[r²SCAN+rVV10] non-crystalline Hf0.62Nb0.38O2.19 (remark: a learned potential made the glass; this method failed its lab check; its conductivities tend to be low): Allen-Feldman thermal conductivity (600 K) = 0.940 W/(m K)
[r²SCAN+rVV10] amorphous C59H32Si9 at 2.151 g/cm³ (remark: a learned potential made the glass): harmonic heat capacity (100 K) = 0.197 J/(g K), harmonic heat capacity (150 K) = 0.368 J/(g K), harmonic heat capacity (200 K) = 0.543 J/(g K), harmonic heat capacity (250 K) = 0.715 J/(g K), harmonic heat capacity (300 K) = 0.881 J/(g K), harmonic heat capacity (400 K) = 1.17 J/(g K)